formula; system; theory; remark; reacting C-H distance at the transition state [Å]; reacting H-Ru distance at the transition state [Å]; reacting C-Ru distance at the transition state [Å]
bare Ru(0001); "reaction Ru(cymene)(chd) → C16H21Ru* + H* (by C-H scission; Ru(cymene)(chd) = (1,3-cyclohexadiene)(p-cymene)ruthenium) at a full inhibitor layer of acetylacetone (enol) (bound by Hacac → C5H7O2* + ½ H2; 2.5 per nm²), 1.57 nm² cell"; r²SCAN+rVV10; the inhibitors move aside, over an unknown barrier; 1.61; 1.67; 2.17